Simulation summary

Formula & Symmetry & Case & Method & Remark & Result \\
\hline
Ta$_3$N$_5$ in non-crystalline form & - & reaction Ta-N + HBr → Ta-Br + H-N of one molecule with one Ta-N bond, for one 1.93 Å Ta–N bond chosen for its low-energy transition state, attacked Ta coordinated by 6 N, leaving N by 2 Ta, Ta–N–Ta angle 145° & r2SCAN+rVV10 & a learned potential made the glass; the molecule falls apart with no barrier; the attacked bond doesn't fully break & calculated gap of the cell at Γ (in the product) 1.64 eV \\
aluminum nitride & - & hafnium incorporated on the aluminum sublattice, charge 0, spin 1/2, about Cs symmetry, nucleus: N with 4 Al at 1.87 to 1.90 Å, 3.55 Å from the atom with the most spin & r2SCAN on HSE06 geometries & - & quadrupole coupling eQVzz/h of ¹⁴N 0.13 MHz; net spin on the atom (in its Voronoi cell) 0.050 electrons \\
a free-standing (110) film of 8 cation layers cut from monoclinic (P21/c) Hf0.5Zr0.5O2 & - & Hf and Zr in alternate planes, with 3 HF taken up on each face per 38 Å² cell & r2SCAN on r2SCAN+rVV10 geometries & not checked against measurements; sensitive to the arrangement of H & magnitude of the difference between its faces' vacuum levels 0.12 eV \\
C substituting for O, with H added, near the a-Al$_2$O$_3$/a-In$_3$GaZn$_2$O$_8$ interface & - & at a depth of 2.3 Å in amorphous In$_3$GaZn$_2$O$_8$ from interface 1 & HISS & one site in one model; one charge is only metastable; the glass itself may hold the carrier; the passivant doesn't stay bonded at the defect; includes a wider rearrangement of the stack; an unsure charge correction; the same calculation in HSE06 missed its lab check & transition level above valence band of amorphous In3GaZn2O8 (+5/-1) 3.24 eV \\
an uncharged 180° domain wall in a CuInP2S6-type monolayer of CuBiP2S6 & - & started between two rows of mobile ions, two walls per 2 cells & PBEsol & not checked against measurements; the wall may be at a saddle, and functionals differ widely & wall energy (negative if stripes are preferred) 1.10 meV/Å; peak polar displacement between the walls as a share of the uniform layer's 0.96 \\
AlAs (F-43m) with Si on 3.12% of the As sites (6.8×10²⁰ cm⁻³) & - & periodic array of neutral dopants, at the undoped r2SCAN lattice, no spin-orbit coupling & LAK on r2SCAN geometries & the same calculation in HSE06 missed its lab check & calculated change in the band gap on doping (between the host-like band edges) -0.126 eV \\
α-quartz SiO2(0001) with 9.7 F per nm² & - & etch step (*O)SiF3 + ClF3(g) → *OClF2 + SiF4(g) (ClF3 breaking the last Si-O back bond; once the site has reacted with 1 HF), 1.44 nm² cell & r2SCAN+rVV10 & the saddle covers only a later part of the step & zero-point correction to the activation barrier (from the adsorbed state) 0.01 eV; zero-point correction to the transition-state energy (relative to the separated reactants) 0.03 eV \\
the aqueous equilibrium [Cr(C5H7O2)(H2O)4]²⁺ ⇌ [Cr(C5H7O2)(OH)(H2O)3]⁺ + H⁺ & - & ligand, in any protonation state: acetylacetonate & ωB97M-V/SMD//B3LYP-D4 with 12 explicit outer waters & this method missed its lab check; the method's mean absolute error on like measurements is 1.6 log units & pKa at 25 °C 3.9; standard Gibbs energy of reaction at 25 °C 22.2 kJ/mol \\
GaP & F-43m & Cu on Ga's site at the P core of the Lomer edge dislocation, Burgers vector 1/2⟨110⟩, line along ⟨110⟩, glide plane (001), core structure: 5/7 ring, one defect per 15.4 Å of line & r2SCAN & this method missed its lab check in Si; includes the potential of a charged line, which depends on the cell; the crystal between the cell's cores is strongly sheared & binding energy to the dislocation (positive if they attract, Fermi level 0.34 eV above the valence band) 0.98 eV; binding energy to the dislocation (positive if they attract, Fermi level 1.14 eV above the valence band) 1.27 eV \\
polar o-HfO$_2$ with 18.8% of the cations replaced by Ho and 4.69% of the O sites left vacant as compensation & - & 0 GPa, Hf$_{26}$Ho$_6$O$_{61}$ quasirandom supercell, single configuration & PBEsol & not checked against measurements; the polar phase is strongly distorted; 4f levels left out & calculated band gap (counting any defect levels) 3.92 eV \\
clean Rh(111) & - & C atom (bonded to H, 2 C and Pt) of intact adsorbed Pt(MeCp)Me3, at a coverage of 1.01/nm² & PBEsol ΔSCF on r2SCAN+rVV10 geometries & not checked against measurements; partly dissociated, with a bond stretched by over 18% & core-level C 1s binding-energy shift (relative to C bonded to H, 2 C and Pt in gaseous Pt(MeCp)Me3, 1.43, 1.43 and 2.33 Å from its heavy neighbours, after adding the adsorbate-free surface's work function) -1.21 eV \\
gaseous ScCl3(OMe2) & - & name: trichloro(dimethyl ether)scandium & binary-encounter-Bethe (BEB) theory on G0W0 levels//ωB97X-D3(BJ) & not checked against measurements & peak total electron-impact ionization cross section 21.3 Å²; electron energy at the peak of the ionization cross section 72 eV \\
non-crystalline Al$_2$O$_3$ carrying 7.2 OH per nm² of surface & - & Ru atom (in a molecule with no bond to the surface; bonded to 10 C) of intact adsorbed (2,4-dimethylpentadienyl)(ethylcyclopentadienyl)ruthenium, at a coverage of 0.90/nm² & r2SCAN ΔSCF on r2SCAN+rVV10 geometries & its lab check passed, but had no case like this; one small patch, and a learned potential made the glass; the surface is metastable, as it has a lower form; its calibration, in a metal, may not carry over; less sure for a transition metal in a compound & core-level Ru 3d5/2 binding energy (from the vacuum level of the adsorbate-free surface, calibrated to one measured line) 285.41 eV \\
SnO$_2$ in non-crystalline form & - & one Kr atom & rev-vdW-DF2 on r2SCAN+rVV10 geometries & not checked against measurements; a learned potential made the glass; in some cells a lower path may be missing, or what the saddle joins is unconfirmed, or one of the path's saddles is unconfirmed, so the barrier may be too low, or the top is approximate, as no saddle converged & barrier to permeation (highest point of the easiest path through the glass, relative to the free gas, median over 5 cells) 6.03 eV; barrier to diffusion (highest point of the easiest path through the glass, relative to the lowest site, median over 5 cells) 3.40 eV \\
non-crystalline In-Ga oxide of metal composition In:Ga = 2:1 & - & O atom (bonded to 3 In and 1 Ga at 2.03 to 2.31 Å), defect-free, melt-quenched sample 6 & LAK on r2SCAN geometries & such values missed their lab check; a learned potential made the glass & quadrupole coupling C_Q of ¹⁷O 2.07 MHz \\
non-crystalline In-Ga oxide of metal composition In:Ga = 3:1 & - & O atom (bonded to 2 In and 1 Ga; 2.75 Å from the defect) at interstitial H (charge +1; as a hydroxyl; nearest metals Ga at 2.2 Å, In at 2.6 Å, In at 3.0 Å, Ga at 3.1 Å and In at 3.2 Å) & HSE06 on r2SCAN geometries & such values missed their lab check; a learned potential made the glass & quadrupole coupling C_Q of ¹⁷O 5.26 MHz \\